wurtzite AlN (P63mc), Ga on Al's site next to a vacancy of N, charge 0, spin 1/2, about C1 symmetry, nucleus: N with 3 Al at 1.86 to 1.87 Å and 1 Ga at 1.99 Å, 1.99 Å from the atom with the most spin
functional: HSE06
principal component of A(¹⁴N) with the smallest absolute value: 22.2 MHz
intermediate-magnitude principal value of the ¹⁴N hyperfine tensor: 22.3 MHz
largest-magnitude principal component of the nitrogen-14 hyperfine interaction: 31.6 MHz
part of the ¹⁴N hyperfine constant a$_{iso}$ due to core-electron spin polarization: -2.66 MHz